DFT results

crystal  space group  expt.  functional  remark  result
Sr8CrHf7N16  C2/m  -  r2SCANh  -  cell volume per atom 14.0 Å3/atom
Ti3Mn2O8  C2/m  -  HSE06 (on a learned potential's structures, which DFT didn't relax again where its forces were small, with any size correction from that potential's own relaxations, and in HSE06's lattice)  here with no correction for the supercell's size  HSE06 diffusion barrier for interstitial copper along the most favourable path 0.31 eV
Nb2O13Se4  Pc  -  HSE06 hybrid DFT  -  net spin moment 0.00 μ_B/atom
Al7Cr  Fm-3m  Al7Cr (θ, C2/m): formation enthalpy -107 kJ/mol  revTPSS  -  heat of formation -0.01 eV per atom
La2Fe2Si2C  C2/m  -  r2SCAN meta-GGA  -  modulus of elasticity in shear 51 GPa; modulus of elasticity in tension 126 GPa
ferrotapiolite (Ta2FeO6)  -  -  r2SCAN meta-GGA  -  net spin moment 0.00 μ_B/atom
TbRbSe2  R-3m  -  G0W0@r2SCAN  4f levels left out  one-shot GW band gap 3.51 eV
K8NaAg7Bi8Cl40  C2  -  HSEsol  -  computed lowest direct bandgap 3.61 eV; computed band-gap energy (incl. SOC) 2.80 eV; density 3.50 g/cm^3; ΔE vs. competing phases 19 meV per atom